{"formula": "LiCoNiF6", "sg": "P42nm", "xc": "r²SCAN", "magnetic moment per atom [μB/atom]": 0.00}
{"formula": "CuF₂", "sg": "Pbca", "case": "-0.5% [100] uniaxial strain", "xc": "LDA+U", "magnetic moment per atom [μB/atom]": 0.00}